With HSE06, on the structure from r2SCAN, we obtain for EuLu2O4 (Pnma) a high-frequency dielectric constant of 4.16.